Computed values

formula	symmetry	method	result
MgZnGa₂Al₂Te₂Se₆	P-3m1	r²SCAN+rVV10	shear modulus 19 GPa; Young's modulus 49 GPa
TlLa₄AlTiTa₄O₂₀	P2₁	r2SCAN	energy of formation -3.3 eV/atom
CsMg₆Ti₁₁Cd₃ZnB₃₀	P31m	PBEsol	net moment 0.0 μB/atom
Sr₂La₂Mg₂TaSbO₁₂	P2₁	HSE06	energy of formation -3.0 eV/atom